- TaW (Pm-3m), dilute P solute: r²SCAN (remark: it replaces W; with a chemical potential of -0.18 eV for the replaced atom) heat of solution from its element -0.52 eV
- beta-tin (#141), dilute Pd solute: r²SCAN (remark: it replaces Sn) heat of solution from its element -0.46 eV, change of volume -14.9 Å³ per solute atom, strongest binding with a neighbouring vacancy -0.17 eV
- cubic Ti8ON7 (#225), dilute Au solute: r²SCAN (remark: it replaces N; with a chemical potential of -2.92 eV for the replaced atom) heat of solution from its element 5.34 eV
- CaAg2Ge2 (I4/mmm), dilute Ga solute: r²SCAN (remark: it replaces Ag; with a chemical potential of 0.0 eV for the replaced atom) heat of solution from its element -0.27 eV
- tetragonal dinickel boride (#140), dilute P solute: r²SCAN (remark: it replaces B; with a chemical potential of -0.66 eV for the replaced atom) heat of solution from its element -0.64 eV
- ThCr2Si2-type SmIr2Si2, dilute Fe solute: r²SCAN (remark: it replaces Ir; with a chemical potential of -1.72 eV for the replaced atom) heat of solution from its element -0.23 eV
- L10 NiPt (P4/mmm), dilute Mn solute: r²SCAN (remark: it replaces Ni; with a chemical potential of -0.16 eV for the replaced atom) heat of solution from its element -1.33 eV
- D019 Mn3Sn, dilute Au solute: r²SCAN (remark: it replaces Sn; with a chemical potential of -0.16 eV for the replaced atom) heat of solution from its element -0.56 eV
- cubic Mn2Al3 (#213), dilute Sn solute: r²SCAN (remark: it replaces Al; with a chemical potential of -0.16 eV for the replaced atom) heat of solution from its element 1.12 eV
- cubic Ti4CN3 (#221), dilute Co solute: r²SCAN (remark: it replaces Ti; with a chemical potential of -2.13 eV for the replaced atom) heat of solution from its element 1.71 eV
- orthorhombic Ti2GeSi3 (#59), dilute Ga solute: r²SCAN (remark: it replaces Ge; with a chemical potential of 0.0 eV for the replaced atom) heat of solution from its element -0.25 eV
- hexagonal SrCo2Al9 (#191), dilute Sn solute: r²SCAN (remark: it replaces Al; with a chemical potential of -0.35 eV for the replaced atom) heat of solution from its element 0.02 eV
- MoRu3 (P-6m2), dilute Sn solute: r²SCAN (remark: it replaces Ru; with a chemical potential of -0.04 eV for the replaced atom) heat of solution from its element 0.17 eV
- Heusler Co2MnGa (Fm-3m), dilute Nb solute: r²SCAN (remark: it replaces Mn; with a chemical potential of -0.34 eV for the replaced atom) heat of solution from its element -0.90 eV
- tetragonal AlTiN2 (#123), dilute Ca solute: r²SCAN (remark: it replaces Al; with a chemical potential of -2.23 eV for the replaced atom) heat of solution from its element -2.93 eV
- orthorhombic La3Ni3Zn (#63), dilute Si solute: r²SCAN (remark: it replaces Zn; with a chemical potential of -0.55 eV for the replaced atom) heat of solution from its element -1.63 eV